Simulation summary

gaseous V(SH), name: (sulfanyl)vanadium / ωB97X-D3(BJ) / V–S distance 2.284 Å